DFT results

formula, space group, system, method, maximum dynamically screened moment of a d shell in the paramagnetic state [Bohr magnetons], largest instantaneous d-shell moment m_inst [Bohr magnetons], effective mass enhancement
Fe3Mn2, No. 69, under 12 GPa, PBEsol+DMFT, 1.492, 2.201, 3.227
RuZnZr2, No. 123, -, PBEsol+DMFT, 0.069, 1.481, 1.045